DFT results

Hf2NbTc3 (space group No. 123) by vdW-DF3-opt2 → atomic volume 17 A^3/atom
Ga3Mg5Rb2 (space group No. 139) by DFT (r2SCAN) → net spin moment 0.0 μB per atom
Rh2Sn2Sr (space group No. 129) by r²SCAN+rVV10 → formation enthalpy -0.7 eV/atom
RhSr4 (010) surface (space group No. 64) by r²SCAN+rVV10 → surface energy γ 0.4 J/m²
α-zinc orthovanadate by Boltzmann equation in r²SCAN → r2SCAN BTE coherent share of κ_lat at room temperature 16.72 %, ratio of κ_L in the most conductive direction to that in the least conductive at room temperature (Boltzmann transport, r²SCAN) 1.26, κ_lat along the lowest-conductivity axis (T = 300 K, BTE, r²SCAN) 3.05 W/mK, mean relative phonon linewidth at room temperature (r2SCAN) 3.9 %, average lattice thermal conductivity at room temperature (r2SCAN) 3.32 W/mK
CoPd2Th3 (space group No. 11) by r²SCAN, for the best-conducting or the mean polarisation → energy ħω_pl of the lowest plasma resonance (highest-conductivity or mean polarisation) 12.99 eV
Cu2Te3Ti (space group No. 12) by r²SCAN+rVV10 → shear modulus μ 30 GPa, modulus of elasticity in tension 75 GPa
Al12W (space group No. 204) by r²SCAN, with independent particles → film k at 248 nm 3.22, real part of the film's complex refractive index at 248 nm 1.05
Sr3W2O9 (space group C2/c) by hybrid DFT (HSE06) → net spin moment 0.0 μB per atom
Cu3Mn (space group No. 221) by Meep, on r²SCAN → WGP extinction ratio at 365 nm 25.1 dB, optical transmission through the wire-grid polarizer (WGP) at 365 nm 70 %
B2 CaHg by DFT (r2SCAN) → formation enthalpy -0.6 eV/atom [experiment: formation enthalpy -114 kJ/mol (298 K, Knudsen effusion mass spectrometry)]
InN2Ti3 (20-23) surface (space group No. 194) by DFT (r2SCAN) → surface energy γ 1.7 J/m²